Within rev-vdW-DF2, the Al4P3As (010) surface [Cm] (3.9 Å thick) is found to have an electron affinity of 3.9 eV.
Within DFT (PBEsol), substitutional Si (Si_Al) in aluminum [I4/mmm] (1/36 substitution) is found to have a substitution energy of 0.3 eV.
In3GaSe3S [Pm] was studied in SevenNet-l3i5+D3(BJ) (machine-learned potential), where its lowest optical phonon at the zone centre (negative if imaginary) equals 31.67 cm⁻¹.
Within DFT (PBEsol), the MnVP2 (010) surface [Pmn21] (10.6 Å thick) (remark: doubtful) is found to have a work function of 4.8 eV.
Within DFT (PBE), B substituting for C in TaVC [P3m1] (1 in 9) is found to have a density of states within about 0.4 eV of the Fermi level of 0.551 states/eV per atom.
YScAl2O6 [R3] was studied in MACE-MPA-0+D3(BJ) (machine-learned potential), where its shear modulus (Hill average) equals 87.50 GPa, its Young's modulus (Hill average) equals 225.8 GPa, its elastic constant C11 equals 333.2 GPa, its elastic constant C12 equals 142.8 GPa, its elastic constant C13 equals 109.4 GPa and its elastic constant C33 equals 252.1 GPa.
Within EAM (force field), Co3AlFe2 [P-3m1] is found to have a shear modulus (Hill average) of 65.85 GPa, a Young's modulus (Hill average) of 174.2 GPa, a highest zone-centre vibration of the computed cell of 362.2 cm⁻¹, an energy of mixing from CoAl and CoFe in the Pm-3m structure of -81.75 meV/atom, a Poisson's ratio (Hill average) of 0.322 and a longitudinal speed of sound in a polycrystal of 5.841 km/s.
Within MACE-MPA-0 (machine-learned potential), a neutral vacancy on the N sublattice (V_N) (next to 3 Ge) in HfGe5N8 [I-4] (vs. pure elements, 28 atoms/cell) is found to have a defect formation energy of 1.4 eV.
SnGeSi4 [Cm] was studied in DFT (PBEsol) (remark: doubtful: the gap is so narrow that the bands may be inverted), where its mean electron mass equals 0.26 m_e.
the TiNiSi2 (100) surface [Pmn21] (3.8 Å thick) was studied in RPBE, where its density of states within about 0.2 eV of the Fermi level equals 0.577 states/eV per atom.
The (100) surface of Ga5NP3As [Imm2] (5.6 Å film) was studied in DFT-LDA, where its work function equals 5.2 eV.
Within r2SCAN meta-GGA, CuAu7 [Fm-3m] is found to have a lattice constant a of 8.153 Å.
Within DFT (PBEsol), Mg4GaBi [R-3m] is found to have a volume of 25 Å³/atom.
Within DFT (PBEsol), Ga on the Si site (Ga_Si) in SnGeSi [P-3m1] (1/8 substitution) is found to have a density of states within about 0.4 eV of the Fermi level of 0.131 states/eV per atom.
An ultrathin sheet of tolbachite (copper(II) chloride) (3 monolayers) was studied in PBE+D3(BJ), where its cleavage energy equals 0.2 J/m2.
Within DFT (PBEsol), a neutral Ge-on-Si antisite defect (Ge_Si) (site 5 of 8) in GeSi8C3 [P3m1] (vs. pure elements, 36 atoms/cell) (remark: doubtful) is found to have a defect formation energy of 0.4 eV.
the SrMg2 Laves phase (10-10) surface (11.1 Å thick) was studied in WC, where its density of states within about 0.2 eV of the Fermi level equals 0.881 states/eV per atom.
An ultrathin sheet of PtTe [R-3m] (1-layer slab) was studied in r2SCAN meta-GGA, where its work function equals 4.7 eV.
the r-TiAl2 (001) surface (12.0 Å thick) was studied in DFT-LDA, where its mean distance to the nearest neighbour equals 2.683 Å, its distance between the film's outermost nuclei equals 10.17 Å and its shortest distance between two atoms equals 2.643 Å.
An ultrathin sheet of ZrSn3Se8 [P-3m1] (1-layer slab) was studied in r2SCAN+D3(BJ), where its electron affinity equals 5.8 eV.
the TiSiC2 (11-20) surface [R3m] (9.6 Å thick) was studied in DFT (PBEsol), where its calculated band gap equals 0.7 eV.
Au2CuSn3 [P-3m1] was studied in PET-MAD-S 1.6 (machine-learned potential) (remark: without LO-TO splitting), where its top optical phonon equals 206 cm-1.
Within revPBE, the w-boron nitride (10-10) surface (8.8 Å thick) is found to have an ionization energy of 6.2 eV.
Within HSEsol, a film with its surfaces parallel to the (11-20) planes of antimony (≈11 Å thick, Sb → As substitution at the outermost Sb sites) (remark: doubtful: the step to a band edge, which was taken from another method's bands, may not hold here) is found to have an electron affinity of 4.9 eV.
Within r2SCAN meta-GGA, the (010) surface of LaAsTe [Pnma] (8.3 Å film) is found to have a surface energy of 0.8 J/m2.
Within DFT-LDA, a neutral H interstitial in Mg14MoGa [Amm2] (32-atom cell) is found to have a density of states within about 0.4 eV of the Fermi level of 0.469 states/eV per atom.
As measured, Sc (hcp, P63/mmc) has a work function of 3.5 eV. Within DFT (PBEsol), the hcp scandium (0001) surface (15.3 Å thick) is found to have a work function of 3.6 eV.
the KHgAs (11-20) surface [P63/mmc] (6.8 Å thick) was studied in r2SCAN meta-GGA, where its surface energy equals 0.4 J/m2.
Within DFT (PBE), a neutral vacancy on the Sn sublattice (V_Sn) in Mg6HgSn [P4/mmm] (supercell of 32 atoms) is found to have a density of states within about 0.4 eV of the Fermi level of 0.396 states/eV per atom.
Mg4ZrTiO8 [C2/m] was studied in DFT (PBEsol), where its lattice constant a equals 10.50 Å, its lattice constant b equals 5.991 Å and its lattice constant c equals 6.133 Å.
Within PBEsol+D3(BJ), Cd substituting for Al (site 1 of 2) in AlF3 [Cmcm] (1 in 6) (remark: doubtful: it includes the strain energy of another functional's geometry) is found to have a substitution energy of 9.1 eV.
Within r2SCAN+rVV10, Zn on the In site (Zn_In) (site 2 of 2) in In2Ga3AlN6 [P3m1] (1/8 substitution) (remark: doubtful) is found to have a net spin moment of the cell of 0.247 μB and a largest spin moment on one atom of 0.030 μB.